PBEsol0 predicts that HgCd₂Mg₃Se₆ in P3m1 has a calculated band gap of 2.18 eV.

DFT-LDA gives Ag₅PO₄Se in P4/nmm a calculated band gap of 0.21 eV.

DFT (PBEsol) gives Co₄Fe₃ in I4/mmm an electronic density of states near the Fermi level (within about 0.2 eV) of 0.658 states/eV per atom, a near-EF spin polarization of -56.01 % and a maximum site-projected spin moment of 2.689 μ_B.

HSE12 predicts that AlGa₂NAs₂ in P-3m1 has an electronic density of states near the Fermi level (within about 0.2 eV) of 0.231 states/eV per atom.

DFT (r2SCAN) gives Zn₄AuBa₅ in P4/mmm (uniaxially strained by -1.5% along [100]) a V/N of 33.2 Å³/atom.

MVS gives Mo2Co3 in R-3m an electronic density of states near the Fermi level (within about 0.2 eV) of 1.034 states/eV per atom, a near-EF spin polarization of -50.30 % and a maximum site-projected spin moment of 1.934 μ_B.

PET-OMat-S (machine-learned potential) predicts that AlFe₃Mn₂S₈ in R-3m has a Hill-averaged shear modulus GH of 31.58 GPa, a VRH-averaged elastic modulus E of 83.43 GPa, a single-crystal elastic constant C11 of 117.0 GPa, a single-crystal elastic constant C12 of 59.83 GPa, a single-crystal elastic constant C13 of 52.48 GPa and a single-crystal elastic constant C33 of 136.0 GPa.

SOGGA gives K3AlF6 in R-3 an E_f of -3.13 eV atom⁻¹. When K3AlF6 (I41/a) is measured, the formation enthalpy is -3358.1 kJ/mol.

DFT (PBEsol) gives Mo₆C₅ in C2/m (at the lattice parameters of Nb₆C₅) a ΘD (elastic) of 455.5 K.

DFT (r2SCAN) predicts that C₁₂H₁₂Br₄CuN₂ in P-1 (under an applied pressure of 8 GPa) has an electronic density of states near the Fermi level (within about 0.4 eV) of 0.076 states/eV per atom.

HLE17 gives CdPb₃Te₄ in R-3m a me* of 0.17 m_0.

DFT (PBEsol) gives AuMgRbTe₂ in I-4m2 (at the lattice parameters of RbMgAgTe₂) an average distance from each atom to its closest neighbor of 3.030 angstrom and an average of the 8 shortest interatomic distances from the Au site of 3.004 angstrom.